Calculated properties

We ran scalar-relativistic Hartree-Fock on an isolated pair of neutral O and La atoms (lowest electronic state found, relative to the separate atoms) (remark: not checked against measurements) and found that its interaction energy (0.2 Å apart) is 8139.8 eV, its interaction energy (0.25 Å apart) is 5003.8 eV, its interaction energy (0.3 Å apart) is 3307.3 eV, its interaction energy (0.4 Å apart) is 1640.8 eV, its interaction energy (0.45 Å apart) is 1185.1 eV and its interaction energy (0.5 Å apart) is 870.7 eV.

When the Li + Au system (two neutral atoms in free space) (most stable electronic state found, E = 0 for the dissociated atoms) is calculated with scalar-relativistic r2SCAN (remark: not checked against measurements), the interaction energy (0.125 Å apart) is 9760.6 eV, the interaction energy (0.15 Å apart) is 6928.3 eV, the interaction energy (0.2 Å apart) is 3831.4 eV, the interaction energy (0.25 Å apart) is 2349.8 eV, the interaction energy (0.3 Å apart) is 1548.1 eV and the interaction energy (0.35 Å apart) is 1061.5 eV.

We ran scalar-relativistic Hartree-Fock on the N + Ni system (two neutral atoms in free space) (most stable electronic state found, E = 0 for the dissociated atoms) (remark: not checked against measurements) and found that its interaction energy (0.125 Å apart) is 9506.5 eV, its interaction energy (0.15 Å apart) is 6880.1 eV, its interaction energy (0.2 Å apart) is 3899.1 eV, its interaction energy (0.25 Å apart) is 2402.7 eV, its interaction energy (0.3 Å apart) is 1588.8 eV and its interaction energy (0.35 Å apart) is 1107.2 eV.

We ran scalar-relativistic LDA on the B + Mg system (two neutral atoms in free space) (most stable electronic state found, E = 0 for the dissociated atoms) (remark: not checked against measurements) and found that its interaction energy (0.3 Å apart) is 686.6 eV, its interaction energy (0.35 Å apart) is 492.6 eV, its interaction energy (0.4 Å apart) is 357.4 eV, its interaction energy (0.45 Å apart) is 262.0 eV, its interaction energy (0.5 Å apart) is 194.5 eV and its interaction energy (0.6 Å apart) is 111.8 eV.